Calculated properties

Formula & Space group & System & lab value & Functional & Remark & Result \\
\hline
BaVI₄ & #10 & - & - & vdW-DF-cx & - & maximum atom-resolved spin moment 2.820 μB \\
C₄H₁₄Br₂CoN₂O₆ & #14 & constrained to the C₄H₁₄Cl₂CoN₂O₆ lattice & - & DFT (PBEsol) & - & maximum atom-resolved spin moment 2.500 μB \\
Cs4TiVF10 & C2/m & - & - & N12 & - & maximum atom-resolved spin moment 2.085 μB \\
Fe & #225 & - & Fe (γ (fcc), Fm-3m): ordered moment = 0.7 μB (for Fe, approximate, metastable γ-Fe at low temperature) & AM05 & doubtful & maximum atom-resolved spin moment 0.329 μB \\
Hf₂VS₆ & #148 & pressurized to 3 GPa & - & AM05+SOC & - & maximum atom-resolved spin moment 1.018 μB; maximum magnitude of the site-projected orbital moment 0.011 μB \\
Gd₄PdO₇ & #12 & - & - & DFT (r2SCAN) & - & maximum atom-resolved spin moment 6.749 μB \\
CsCrSb₂S₇ & #5 & parallel spins & - & DFT (PBEsol) & - & maximum atom-resolved spin moment 2.520 μB \\
rhombohedral BiFeO₃ & #161 & [11̄00], [112̄0] shear strain component = +1.8% & unstrained BiFeO3 (perovskite, R3c): ordered moment = 3.7 μB (for Fe, neutron diffraction) & r2SCAN+rVV10 & - & maximum atom-resolved spin moment 3.879 μB \\